Si(100)-(2×1), with one OH and one H on each dimer, and every OH on the same side of the row, reaction O-H* + Hf(NEtMe)4 → O-Hf(NEtMe)3* + HNEtMe (first ligand exchange), 1.18 nm² cell; r2SCAN+rVV10 (remark: this method missed its lab check on barriers; no saddle was found; the barrier from the intact adsorbed state is unknown); activation barrier (from the start of the path): 0.00 eV; overall barrier (largest rise from any state to a later one, desorption included): 0.74 eV